First-principles data

With r2SCAN+rVV10, we obtain for NaFeS2 in C2/m (remark: has imaginary modes) a most imaginary phonon frequency of -29 cm-1, a highest phonon frequency of 411 cm-1 and a highest longitudinal phonon frequency at gamma of 410 cm-1. With r2SCAN+rVV10, we obtain for Ba2HfSe3S in Immm (remark: has imaginary modes) a most imaginary phonon frequency of -11 cm-1, a highest phonon frequency of 435 cm-1 and a highest longitudinal phonon frequency at gamma of 412 cm-1. With r2SCAN+rVV10, we obtain for SnTeS4 in P2/m (remark: has imaginary modes) a most imaginary phonon frequency of -75 cm-1, a highest phonon frequency of 342 cm-1 and a highest longitudinal phonon frequency at gamma of 339 cm-1. Calculations on SrRhF5 in C2/c with r2SCAN meta-GGA (remark: has imaginary modes) yield a most imaginary phonon frequency of -39 cm-1, a highest phonon frequency of 643 cm-1 and a highest longitudinal phonon frequency at gamma of 643 cm-1. With r2SCAN+rVV10, we obtain for SrZnBi2 in I4/mmm (remark: has imaginary modes) a most imaginary phonon frequency of -25 cm-1. Calculations on Zn2FeV3O8 in R-3m with r2SCAN+U (remark: has imaginary modes) yield a most imaginary phonon frequency of -315 cm-1 and a highest phonon frequency of 702 cm-1. Calculations on LaMoO5 in P21/c with r2SCAN meta-GGA (remark: has imaginary modes) yield a most imaginary phonon frequency of -48 cm-1 and a highest phonon frequency of 968 cm-1. With r2SCAN+U, we obtain for Nb2VO6 in P42/mnm (remark: has imaginary modes) a most imaginary phonon frequency of -68 cm-1 and a highest phonon frequency of 793 cm-1.